Relaxed structures from a DFT study of these cases:
- an O vacancy with added 2 H near the interface of amorphous SiO2 on β-Ga2O3(-201)
- an O vacancy near the interface of amorphous SiO2 on β-Ga2O3(-201)

They can include metastable forms and reference structures, such as a clean host or a free molecule. Learned potentials proposed many of the starting structures, and made any amorphous part.

A periodic cell (Ga60H2O155Si33, charge +3, net moment 1 μB), relaxed in r2SCAN:
250
Lattice="10.5862 0 0 0.3246 10.5813 0 0 0 27.0751" pbc="T T T"
Ga 8.027 0.605 0.345
Ga 4.117 6.839 0.369
Ga 10.318 2.893 0.586
Ga 1.804 4.773 0.664
O 9.813 1.118 0.809
O 3.546 5.171 0.914
O 5.859 7.18 0.903
O 8.091 9.404 0.865
O 9.007 6.527 1
O 1.455 3.059 1.149
O 2.074 0.364 1.212
O 10.784 8.9 1.228
Ga 6.415 8.852 1.257
O 6.991 1.645 1.403
O 6.344 4.49 1.446
O 3.054 8.025 1.384
O 4.152 2.394 1.46
O 5.169 10.12 1.472
O 9.134 3.85 1.558
O 0.881 5.987 1.67
Ga 0.194 0.1 2.24
Ga 4.61 4.092 2.209
Ga 9.074 8.481 2.236
Ga 5.355 1.22 2.288
Ga 7.495 3.247 2.262
Ga 6.639 6.119 2.308
Ga 2.516 2.11 2.395
Ga 1.491 7.568 2.405
Ga 3.557 9.629 2.372
Ga 9.747 5.463 2.475
O 7.253 8.015 2.953
O 9.567 10.072 3.238
O 0.834 1.526 3.314
O 1.742 9.33 3.303
O 3.535 0.746 3.428
O 5.834 2.885 3.429
O 3.047 3.665 3.434
O 8.023 5.339 3.422
O 5.149 5.686 3.401
O 10.098 7.307 3.376
O 6.387 0.133 3.626
O 8.557 2.317 3.667
O 0.16 4.419 3.744
O 4.564 8.57 3.66
O 2.348 6.564 3.785
Ga 8.069 0.624 4.111
Ga 10.274 2.702 4.146
Ga 1.892 4.832 4.18
Ga 4.084 6.893 4.206
Ga 6.237 9.059 4.196
Ga 5.662 3.083 5.219
Ga 7.852 5.219 5.242
Ga 10.008 7.322 5.226
Ga 1.607 9.43 5.173
Ga 3.482 0.942 5.255
O 3.265 9.861 5.843
O 5.144 1.431 5.883
O 7.329 3.577 5.887
O 9.512 5.682 5.916
O 1.078 7.796 5.861
O 0.126 0.044 5.98
O 7.944 0.714 6.02
O 10.164 2.819 6.044
O 6.679 6.398 6.041
O 8.811 8.514 5.976
O 6.084 9.169 6.041
O 2.33 2.141 6.057
O 4.528 4.247 6.085
O 1.754 4.926 6.07
O 3.924 7.042 6.075
Ga 0.774 1.555 7.018
Ga 8.386 2.45 7.008
Ga 2.962 3.669 7.048
Ga 10.599 4.542 7.043
Ga 5.123 5.801 7.038
Ga 2.162 6.679 7.023
Ga 7.275 7.946 7.029
Ga 9.474 10.05 6.965
Ga 6.173 0.353 7.061
Ga 4.302 8.809 7.055
O 9.57 1.214 8.041
O 1.19 3.324 8.128
O 9.038 3.943 8.138
O 3.366 5.422 8.083
O 0.635 6.071 8.115
O 5.532 7.567 8.067
O 2.768 8.198 8.098
O 7.676 9.669 8.064
O 4.941 10.346 8.099
O 6.863 1.863 8.16
O 1.752 0.515 8.316
O 8.302 6.905 8.321
O 10.473 9.007 8.25
O 3.944 2.637 8.381
O 6.13 4.768 8.373
Ga 7.867 5.184 8.726
Ga 10.041 7.305 8.699
Ga 5.653 3.05 8.836
Ga 1.597 9.405 8.805
Ga 3.448 0.935 8.903
Ga 9.406 1.333 9.861
Ga 3.217 5.554 9.893
Ga 5.324 7.756 9.877
Ga 7.488 9.813 9.897
Ga 1.038 3.416 9.97
O 9.186 10.263 10.438
O 4.869 6.074 10.518
O 0.445 1.8 10.584
O 9.965 7.344 10.612
O 7.011 8.113 10.566
O 4.223 8.966 10.625
O 3.199 1.147 10.742
O 2.695 3.956 10.674
O 7.75 5.345 10.674
O 2.129 6.811 10.674
O 1.384 9.47 10.669
O 6.005 0.328 10.788
O 5.576 3.25 10.776
O 10.399 4.596 10.814
O 8.336 2.284 11.22
Ga 6.033 4.951 11.377
Ga 0.623 6.176 11.521
Ga 8.298 7.113 11.46
Ga 10.322 9.237 11.606
Ga 2.749 8.402 11.679
Ga 1.524 0.691 11.86
Ga 6.47 1.782 11.868
Ga 3.553 2.726 11.887
Ga 8.892 4.112 11.872
Ga 4.7 10.435 11.909
O 8.791 8.635 12.511
O 10.44 0.186 12.674
O 4.821 1.634 12.746
O 2.994 10.011 12.671
O 0.79 7.842 12.799
Ga 9.146 1.404 12.92
O 1.969 2.286 12.876
O 1.322 5.164 12.919
O 8.759 5.904 12.942
O 3.696 7.243 12.894
O 6.006 5.751 13.096
O 5.716 9.274 13.101
O 7.494 0.734 13.333
O 9.693 3.113 13.333
Ga 7.485 9.485 13.441
O 3.887 4.266 13.49
H 5.436 5.122 13.588
Ga 2.862 5.858 13.632
Ga 0.881 3.511 13.681
Ga 5.357 7.576 13.768
H 3.87 3.634 14.225
O 7.279 7.712 14.383
Si 0.585 7.849 14.424
Si 8.394 6.518 14.453
O 1.696 6.732 15.003
O 9.77 7.231 14.961
O 0.899 9.323 14.97
O 0.929 4.121 15.404
O 4.656 7.227 15.398
O 7.931 5.303 15.481
O 9.306 0.447 15.615
O 7.636 2.612 15.798
Si 1.502 5.445 16.081
Si 0.547 10.461 16.069
O 1.22 1.169 16.22
Si 7.222 4.096 16.281
O 5.612 4.235 16.291
O 3.098 5.243 16.312
Si 8.127 1.19 16.466
O 3.37 2.775 16.617
Si 4.728 8.009 16.777
O 6.873 0.26 16.871
O 3.801 9.359 16.863
Si 4.114 4.162 16.968
O 6.284 8.429 17.093
O 0.591 6.011 17.245
Si 2.12 1.988 17.325
O 0.533 9.654 17.445
O 8.888 1.655 17.814
O 7.804 4.134 17.953
O 4.139 7.13 18.023
Si 6.698 9.715 17.984
O 2.894 0.997 18.307
O 1.246 2.979 18.281
Si 3.736 10.065 18.342
O 4.292 4.54 18.53
O 9.016 6.311 18.73
Si 10.649 6.309 18.742
O 6.333 6.196 18.84
O 5.318 10.089 18.801
Si 8.359 2.716 18.876
Si 4.714 6.04 19.049
Si 0.936 9.257 18.963
O 7.948 9.444 18.984
Si 7.715 5.489 19.12
O 0.565 7.72 19.244
O 2.535 9.359 19.197
O 6.971 2.274 19.537
O 9.627 3.113 19.742
Si 0.621 3.534 19.688
O 0.643 5.148 19.675
O 10.479 10.157 19.829
Si 8.935 9.795 20.247
O 7.712 4.79 20.536
O 4.224 6.274 20.542
O 7.988 0.48 21.012
Si 6.81 1.566 21.027
O 1.336 3.082 21.03
O 5.347 0.927 21.168
O 9.05 8.567 21.285
O 3.212 10.329 21.702
Si 7.152 4.331 22.026
Si 4.05 0.836 22.145
O 7.185 2.716 22.091
O 5.61 4.759 22.145
Si 4.283 5.689 22.07
O 3.459 2.322 22.232
O 2.928 4.839 22.338
Si 2.253 3.368 22.351
O 0.83 8.82 22.532
Si 9.771 8.681 22.752
Si 2.11 9.803 22.836
O 8.168 4.99 23.066
O 4.454 6.912 23.087
O 1.146 0.603 23.349
O 9.198 10.04 23.441
O 9.267 7.369 23.549
O 4.599 0.451 23.609
O 1.352 3.137 23.695
O 3.054 9.213 24.003
Si 8.233 6.237 24.114
O 6.711 6.671 24.335
Si 0.825 1.766 24.397
Si 5.2 7.198 24.52
Si 4.379 9.93 24.647
O 9.826 1.64 24.696
O 5.469 8.777 24.833
Si 8.94 0.253 24.851
O 8.768 5.736 25.534
O 7.626 0.696 25.647
O 4.25 6.62 25.665
O 9.935 9.71 25.836
O 1.534 1.509 25.851
O 3.699 0.06 26.058
O 0.245 7.244 26.255
O 1.806 9.421 26.311
Si 2.209 0.245 26.643
Si 0.376 8.798 26.643
O 0.18 4.635 26.675
Si 9.82 6.033 26.703

A periodic cell (Ga60H2O155Si33, charge +2), relaxed in r2SCAN:
250
Lattice="10.5862 0 0 0.3246 10.5813 0 0 0 27.0751" pbc="T T T"
Ga 8.006 0.604 0.354
Ga 4.099 6.847 0.37
Ga 10.291 2.894 0.602
Ga 1.785 4.768 0.673
O 9.796 1.115 0.805
O 3.531 5.167 0.883
O 5.841 7.182 0.905
O 8.065 9.401 0.858
O 8.992 6.535 0.998
O 1.436 3.047 1.134
O 2.058 0.354 1.217
O 10.769 8.902 1.227
Ga 6.394 8.853 1.289
O 6.957 1.645 1.395
O 6.316 4.486 1.441
O 3.029 8.022 1.386
O 4.124 2.386 1.46
O 9.098 3.86 1.545
O 5.141 10.116 1.486
O 0.856 5.989 1.661
Ga 0.172 0.093 2.248
Ga 4.583 4.088 2.207
Ga 9.055 8.475 2.233
Ga 5.327 1.216 2.303
Ga 7.465 3.244 2.266
Ga 6.609 6.113 2.311
Ga 2.49 2.105 2.402
Ga 1.472 7.559 2.421
Ga 3.535 9.62 2.397
Ga 9.72 5.464 2.484
O 7.233 8.011 2.954
O 9.54 10.068 3.226
O 0.806 1.527 3.306
O 1.718 9.323 3.311
O 3.504 0.741 3.438
O 5.803 2.877 3.426
O 3.014 3.669 3.418
O 7.994 5.333 3.417
O 5.114 5.681 3.389
O 10.078 7.302 3.373
O 6.369 0.113 3.615
O 8.54 2.301 3.64
O 0.144 4.404 3.725
O 4.551 8.549 3.659
O 2.332 6.546 3.781
Ga 8.045 0.616 4.115
Ga 10.245 2.696 4.157
Ga 1.866 4.823 4.202
Ga 4.063 6.88 4.231
Ga 6.217 9.047 4.216
Ga 5.616 3.082 5.221
Ga 7.812 5.222 5.247
Ga 9.973 7.323 5.233
Ga 1.576 9.419 5.193
Ga 3.437 0.934 5.274
O 3.24 9.842 5.844
O 5.111 1.418 5.862
O 7.296 3.566 5.851
O 9.486 5.67 5.888
O 1.052 7.776 5.852
O 8.762 8.523 5.936
O 0.086 0.044 5.965
O 7.909 0.713 6.006
O 2.276 2.145 6.044
O 10.118 2.817 6.041
O 6.626 6.411 6.004
O 4.471 4.252 6.061
O 1.713 4.921 6.083
O 3.885 7.032 6.088
O 6.041 9.159 6.051
Ga 0.723 1.561 7.026
Ga 8.336 2.457 7.016
Ga 5.088 5.793 7.045
Ga 7.237 7.941 7.027
Ga 9.428 10.047 6.956
Ga 6.131 0.351 7.065
Ga 2.914 3.668 7.059
Ga 10.544 4.542 7.063
Ga 2.123 6.665 7.056
Ga 4.269 8.794 7.093
O 9.524 1.206 8.034
O 7.641 9.666 8.047
O 6.815 1.861 8.126
O 1.122 3.316 8.141
O 8.978 3.957 8.119
O 3.336 5.409 8.108
O 0.586 6.068 8.121
O 5.495 7.533 8.092
O 2.724 8.19 8.097
O 4.899 10.347 8.088
O 10.445 8.987 8.205
O 1.719 0.502 8.287
O 3.906 2.621 8.333
O 6.111 4.746 8.31
O 8.284 6.901 8.26
Ga 9.998 7.306 8.72
Ga 5.61 3.051 8.822
Ga 7.821 5.202 8.76
Ga 1.552 9.401 8.789
Ga 3.405 0.937 8.893
Ga 9.383 1.258 9.863
Ga 3.244 5.47 9.943
Ga 5.325 7.606 9.939
Ga 7.456 9.772 9.893
Ga 0.927 3.406 10.002
O 9.186 10.165 10.38
O 6.993 8.095 10.549
O 0.429 1.733 10.553
O 2.622 3.885 10.649
O 7.712 5.441 10.625
O 4.904 5.919 10.609
O 9.94 7.32 10.621
O 4.229 8.876 10.623
O 1.359 9.419 10.644
O 3.182 1.099 10.724
O 5.509 3.163 10.702
O 2.115 6.719 10.711
O 5.991 0.293 10.782
O 10.278 4.522 10.905
O 8.322 2.148 11.2
Ga 0.556 6.099 11.515
Ga 8.246 7.089 11.486
Ga 6.13 4.764 11.575
Ga 2.715 8.372 11.638
Ga 10.296 9.179 11.603
Ga 6.448 1.782 11.829
Ga 1.5 0.66 11.851
Ga 3.53 2.692 11.875
Ga 4.693 10.406 11.874
Ga 8.63 4.069 12.033
O 8.748 8.63 12.505
O 2.982 9.982 12.635
O 10.42 0.134 12.657
O 4.811 1.6 12.727
O 0.77 7.828 12.795
Ga 9.13 1.364 12.88
O 1.935 2.242 12.862
O 1.318 5.12 12.913
O 3.638 7.298 12.925
O 8.782 5.984 13.016
O 6.017 6.043 13.076
O 5.719 9.312 13.121
O 3.924 4.235 13.217
O 7.489 0.729 13.382
O 9.668 3.052 13.37
Ga 2.904 5.794 13.49
Ga 7.493 9.492 13.494
Ga 0.852 3.473 13.668
H 6.354 5.528 13.82
Ga 5.273 7.674 13.783
H 4.396 3.817 13.949
Si 0.659 7.853 14.421
Si 8.46 6.64 14.508
O 7.352 7.833 14.535
O 1.753 6.711 14.959
O 9.855 7.274 15.042
O 0.991 9.328 14.972
O 0.942 4.108 15.397
O 4.684 7.29 15.436
O 7.921 5.362 15.477
O 9.343 0.412 15.644
O 7.717 2.63 15.791
Si 1.562 5.434 16.026
Si 0.596 10.446 16.073
O 1.245 1.167 16.247
O 5.653 4.194 16.247
O 3.165 5.205 16.224
Si 7.27 4.108 16.258
Si 8.171 1.195 16.459
O 3.406 2.741 16.663
Si 4.747 8.059 16.81
O 6.891 0.303 16.884
Si 4.154 4.14 16.928
O 3.824 9.411 16.908
O 0.713 6.006 17.247
O 6.294 8.471 17.159
Si 2.13 1.993 17.352
O 0.59 9.634 17.45
O 8.915 1.657 17.822
O 7.829 4.139 17.943
O 4.146 7.151 18.032
Si 6.715 9.774 18.009
O 1.248 2.998 18.287
O 2.859 1.012 18.384
Si 3.754 10.099 18.391
O 4.333 4.551 18.485
O 9.06 6.308 18.668
Si 10.698 6.309 18.71
O 6.365 6.207 18.801
O 5.34 10.162 18.836
Si 8.375 2.724 18.869
Si 4.747 6.044 19.02
Si 0.976 9.249 18.97
O 7.97 9.498 19.004
Si 7.752 5.508 19.084
O 2.572 9.346 19.237
O 0.584 7.718 19.251
O 6.988 2.291 19.543
Si 0.625 3.547 19.692
O 0.648 5.159 19.685
O 9.631 3.128 19.751
O 10.524 10.164 19.83
Si 8.977 9.829 20.25
O 7.737 4.839 20.519
O 4.269 6.259 20.521
O 8.059 0.529 21.018
Si 6.861 1.592 21.041
O 1.333 3.098 21.042
O 5.415 0.927 21.227
O 9.072 8.6 21.291
O 3.261 10.339 21.71
Si 7.191 4.37 22.009
O 7.24 2.756 22.087
O 5.644 4.772 22.148
Si 4.314 5.696 22.055
Si 4.083 0.86 22.159
O 3.489 2.346 22.18
Si 2.277 3.381 22.34
O 2.955 4.851 22.325
O 0.856 8.839 22.53
Si 9.795 8.713 22.756
Si 2.137 9.821 22.831
O 8.207 5.034 23.046
O 4.469 6.923 23.069
O 1.168 0.627 23.32
O 9.231 10.075 23.442
O 9.282 7.407 23.56
O 4.573 0.52 23.655
O 1.403 3.145 23.702
O 3.066 9.233 24.008
Si 8.25 6.266 24.112
O 6.721 6.68 24.323
Si 0.868 1.772 24.398
Si 5.214 7.224 24.502
O 9.871 1.651 24.714
Si 4.392 9.946 24.656
O 5.505 8.807 24.769
Si 8.966 0.274 24.863
O 8.771 5.753 25.53
O 7.648 0.725 25.643
O 4.259 6.678 25.656
O 1.593 1.493 25.834
O 9.933 9.708 25.836
O 3.72 0.014 26.095
O 0.243 7.245 26.257
O 1.802 9.417 26.306
Si 0.373 8.797 26.649
Si 2.223 0.227 26.657
O 0.164 4.634 26.674
Si 9.817 6.037 26.713

A periodic cell (Ga60H2O155Si33, charge +2), relaxed in r2SCAN:
250
Lattice="10.5862 0 0 0.3246 10.5813 0 0 0 27.0751" pbc="T T T"
Ga 4.098 6.832 0.297
Ga 8.001 0.601 0.36
Ga 10.277 2.898 0.606
Ga 1.767 4.773 0.671
O 9.785 1.12 0.84
O 3.515 5.173 0.881
O 5.823 7.176 0.896
O 8.061 9.403 0.89
O 8.984 6.549 1.043
O 2.065 0.354 1.224
O 1.42 3.056 1.157
Ga 6.384 8.844 1.27
O 10.771 8.896 1.254
O 6.962 1.641 1.423
O 3.043 8.007 1.379
O 4.122 2.391 1.477
O 6.305 4.488 1.458
O 5.147 10.118 1.502
O 9.094 3.858 1.575
O 0.852 5.976 1.698
Ga 4.568 4.098 2.209
Ga 9.047 8.46 2.249
Ga 0.164 0.092 2.259
Ga 5.327 1.219 2.316
Ga 7.459 3.248 2.285
Ga 6.594 6.119 2.319
Ga 2.483 2.105 2.407
Ga 1.482 7.56 2.408
Ga 3.531 9.619 2.384
Ga 9.711 5.463 2.511
O 7.209 8.005 2.964
O 0.806 1.517 3.334
O 1.721 9.32 3.322
O 9.54 10.057 3.257
O 5.799 2.883 3.446
O 3.006 3.672 3.436
O 7.975 5.326 3.438
O 5.102 5.683 3.407
O 10.057 7.294 3.408
O 3.505 0.748 3.453
O 6.359 0.125 3.654
O 8.531 2.304 3.679
O 4.531 8.565 3.682
O 10.713 4.404 3.761
O 2.312 6.561 3.804
Ga 8.045 0.611 4.132
Ga 10.243 2.691 4.172
Ga 1.853 4.832 4.205
Ga 4.048 6.89 4.231
Ga 6.205 9.049 4.221
Ga 5.622 3.086 5.235
Ga 1.574 9.419 5.198
Ga 3.444 0.94 5.283
Ga 7.803 5.225 5.263
Ga 9.965 7.317 5.26
O 5.108 1.434 5.907
O 7.295 3.572 5.893
O 9.473 5.665 5.922
O 1.037 7.79 5.886
O 3.23 9.858 5.871
O 0.095 0.028 6.025
O 7.924 0.715 6.036
O 6.622 6.419 6.023
O 8.764 8.515 5.988
O 2.296 2.138 6.098
O 10.13 2.808 6.069
O 4.483 4.238 6.119
O 1.702 4.92 6.095
O 3.869 7.037 6.095
O 6.042 9.171 6.067
Ga 8.359 2.448 7.02
Ga 9.432 10.031 7.004
Ga 6.139 0.344 7.072
Ga 0.74 1.547 7.059
Ga 2.908 3.677 7.091
Ga 10.547 4.545 7.082
Ga 5.077 5.816 7.055
Ga 2.107 6.674 7.063
Ga 7.235 7.938 7.061
Ga 4.259 8.809 7.098
O 9.536 1.217 8.081
O 3.299 5.415 8.113
O 5.475 7.555 8.082
O 2.721 8.193 8.127
O 7.65 9.687 8.069
O 4.903 10.354 8.13
O 6.836 1.863 8.163
O 1.137 3.317 8.168
O 8.999 3.933 8.171
O 0.576 6.071 8.151
O 6.118 4.77 8.321
O 8.28 6.876 8.297
O 10.419 8.987 8.304
O 1.718 0.507 8.359
O 3.907 2.633 8.43
Ga 5.619 3.072 8.755
Ga 7.834 5.186 8.79
Ga 9.987 7.287 8.818
Ga 1.548 9.392 8.843
Ga 3.411 0.929 8.972
Ga 9.398 1.336 9.9
Ga 3.12 5.541 9.938
Ga 5.289 7.689 9.921
Ga 7.433 9.845 9.909
Ga 1.009 3.405 10.021
O 6.998 8.128 10.424
O 4.812 5.985 10.484
O 9.121 10.312 10.493
O 0.416 1.788 10.634
H 6.73 3.885 10.622
O 2.673 3.89 10.655
O 7.732 5.206 10.693
O 9.848 7.293 10.695
O 4.209 8.929 10.677
O 1.338 9.438 10.702
O 5.984 0.402 10.798
O 3.144 1.147 10.802
O 5.901 3.356 10.755
O 2.043 6.779 10.761
O 10.447 4.533 11.028
O 8.39 2.352 11.392
Ga 8.009 7.055 11.571
Ga 10.239 9.144 11.596
Ga 0.556 6.181 11.726
Ga 2.731 8.358 11.738
Ga 1.501 0.634 11.868
Ga 8.818 4.22 11.913
Ga 4.674 10.459 11.924
Ga 6.467 1.778 11.993
Ga 5.508 5.104 11.974
Ga 3.446 2.817 12.089
O 8.685 8.624 12.498
O 6.404 6.527 12.645
O 10.419 0.126 12.664
O 4.779 1.679 12.72
O 2.976 9.989 12.7
O 0.725 7.841 12.843
Ga 9.141 1.317 12.922
O 8.95 5.906 12.943
O 1.892 2.265 12.978
O 4.117 4.428 12.964
O 3.709 7.255 12.965
O 1.463 5.158 13.074
O 5.724 9.424 13.182
O 7.481 0.735 13.347
O 9.721 3.012 13.617
Ga 7.506 9.49 13.568
Ga 3.066 5.797 13.805
Ga 5.393 7.705 13.756
Ga 0.981 3.554 13.851
Si 8.378 6.55 14.435
H 9.271 3.159 14.48
O 7.366 7.845 14.55
Si 0.538 7.88 14.476
Si 6.864 3.861 14.797
O 9.765 7.181 15.024
O 0.818 9.377 14.956
O 1.663 6.859 15.084
O 7.748 5.239 15.166
O 4.742 7.242 15.382
O 7.698 2.579 15.492
O 0.675 4.231 15.509
O 9.191 0.372 15.609
O 5.45 3.944 15.641
O 3.089 5.157 15.752
Si 1.454 5.527 16.049
Si 0.422 10.426 16.124
O 1.055 1.152 16.304
Si 8.05 1.263 16.406
O 3.133 2.775 16.422
Si 4.106 4.054 16.512
Si 4.773 8.024 16.773
O 3.814 9.355 16.849
O 6.78 0.367 16.865
O 6.303 8.49 17.115
Si 2.028 1.997 17.328
O 0.862 6.013 17.422
O 0.457 9.526 17.448
O 8.864 1.716 17.71
O 4.357 4.526 18.036
O 4.171 7.098 17.97
Si 6.682 9.798 17.989
O 2.938 1.046 18.227
O 8.096 4.154 18.174
O 1.22 2.975 18.334
Si 3.734 10.102 18.307
O 9.053 6.464 18.727
Si 4.792 5.896 18.849
O 6.393 6.091 18.767
Si 10.666 6.305 18.828
O 5.296 10.127 18.813
Si 8.407 2.733 18.873
Si 0.924 9.22 18.978
O 7.938 9.538 18.981
Si 7.829 5.464 19.099
O 2.519 9.432 19.163
O 0.666 7.683 19.373
O 7.017 2.218 19.528
Si 0.56 3.452 19.759
O 0.449 5.064 19.768
O 10.474 10.144 19.826
O 9.663 2.812 19.882
Si 8.926 9.813 20.258
O 4.246 5.948 20.361
O 7.812 4.974 20.634
Si 6.854 1.581 21.026
O 7.99 0.451 21.095
O 1.392 3.062 21.06
O 5.377 0.958 21.202
O 9.048 8.568 21.287
O 3.233 10.344 21.716
Si 7.228 4.361 22.025
Si 4.33 5.621 21.971
O 7.254 2.743 22.067
Si 4.081 0.845 22.164
O 5.667 4.739 22.18
O 3.487 2.323 22.302
Si 2.279 3.369 22.378
O 2.963 4.833 22.359
O 0.835 8.828 22.524
Si 9.775 8.675 22.745
Si 2.112 9.813 22.826
O 4.475 6.909 22.945
O 8.213 4.932 23.159
O 1.141 0.607 23.349
O 9.219 10.023 23.475
O 4.606 0.443 23.636
O 9.282 7.36 23.555
O 1.367 3.143 23.726
O 3.036 9.212 24.006
Si 8.234 6.236 24.117
O 6.702 6.667 24.264
Si 0.841 1.765 24.407
Si 5.181 7.175 24.413
Si 4.374 9.907 24.642
O 9.846 1.631 24.74
O 5.456 8.744 24.781
Si 8.945 0.251 24.871
O 8.709 5.807 25.588
O 4.242 6.6 25.585
O 7.626 0.703 25.659
O 1.566 1.491 25.854
O 9.912 9.713 25.886
O 3.708 0.001 26.08
O 0.238 7.241 26.294
O 1.794 9.409 26.326
Si 2.217 0.225 26.652
O 10.717 4.642 26.697
Si 9.786 6.051 26.736
Si 0.364 8.797 26.667
